[PBEsol] Ge2BiInSe5 (Cm): density = 6.256 g/cm³, average nearest-neighbor distance ⟨dNN⟩ = 2.635 Å, lattice parameter along the a axis = 12.42 Å, cell parameter along the b axis = 5.685 Å, lattice constant c = 8.856 Å, β (conventional cell) = 132.8 degrees
[r2SCAN] CaSc2ZrO6 (No. 148): density = 3.744 g/cm³, average nearest-neighbor distance ⟨dNN⟩ = 2.093 Å, lattice parameter along the a axis = 5.464 Å, lattice constant c = 16.33 Å, ⟨dNN⟩ (Zr site, 6-fold coordination) = 2.111 Å
[r2SCAN] A15 Nb3In, -0.5% biaxial strain in the (110) plane: density = 8.721 g/cm³, average nearest-neighbor distance ⟨dNN⟩ = 2.723 Å, minimum distance from Nb to its nearest neighbors = 2.641 Å, first-shell Nb bond distance (max.) = 3.311 Å, out-of-plane strain normal to (110) = 1.143 %
[r2SCAN+D3(BJ)] Hf2ZrTeS4Se (No. 8): density = 5.824 g/cm³, average nearest-neighbor distance ⟨dNN⟩ = 2.586 Å, lattice parameter along the a axis = 14.19 Å, cell parameter along the b axis = 3.715 Å, lattice constant c = 8.823 Å, β (conventional cell) = 106.2 degrees
[r2SCAN+D3(BJ)] TiTeHBr (R3m): density = 5.693 g/cm³, average nearest-neighbor distance ⟨dNN⟩ = 2.362 Å, lattice parameter along the a axis = 3.484 Å, lattice constant c = 21.35 Å, ⟨dNN⟩ (Ti site, 3-fold coordination) = 2.012 Å
[r2SCAN] Cs2CuInCl6 (No. 225): density = 4.079 g/cm³, average nearest-neighbor distance ⟨dNN⟩ = 2.761 Å, lattice parameter along the a axis = 10.23 Å, ⟨dNN⟩ (Cu site, 6-fold coordination) = 2.545 Å
[HSE06] ordered ZnSn0.5Si0.5O3 (No. 146): density = 6.105 g/cm³, average nearest-neighbor distance ⟨dNN⟩ = 1.867 Å, lattice parameter along the a axis = 5.055 Å, lattice constant c = 13.78 Å, ⟨dNN⟩ (Si site, 6-fold coordination) = 1.811 Å
[PBEsol] Pb3Zn2Se2Te3 (No. 8): density = 6.919 g/cm³, average nearest-neighbor distance ⟨dNN⟩ = 2.696 Å, lattice parameter along the a axis = 16.33 Å, cell parameter along the b axis = 4.207 Å, lattice constant c = 11.03 Å, β (conventional cell) = 125.0 degrees
[r2SCAN] Co6Zn3SiGe2 (Cmmm): density = 8.896 g/cm³, average nearest-neighbor distance ⟨dNN⟩ = 2.401 Å, lattice parameter along the a axis = 3.974 Å, cell parameter along the b axis = 11.95 Å, lattice constant c = 5.688 Å, mean separation ⟨d⟩ between silicon and its 8 closest neighbors = 2.372 Å
[r2SCAN] Y2HfO3 (No. 139): density = 8.382 g/cm³, average nearest-neighbor distance ⟨dNN⟩ = 2.311 Å, lattice parameter along the a axis = 3.334 Å, lattice constant c = 14.42 Å, ⟨dNN⟩ (O site, 6-fold coordination) = 2.380 Å
[r2SCAN] SnSe2 (tin diselenide) (No. 122): density = 4.713 g/cm³, average nearest-neighbor distance ⟨dNN⟩ = 2.548 Å, lattice parameter along the a axis = 6.093 Å, lattice constant c = 10.50 Å, ⟨dNN⟩ (Sn site, 4-fold coordination) = 2.548 Å; vs observed: SnSe2 (trigonal, P-3m1): density 6.01 g/cm³
[HSE06] Cd3PClI2 (No. 6): density = 4.480 g/cm³, average nearest-neighbor distance ⟨dNN⟩ = 2.627 Å, lattice parameter along the a axis = 7.366 Å, cell parameter along the b axis = 4.426 Å, lattice constant c = 7.476 Å, β (conventional cell) = 90.54 degrees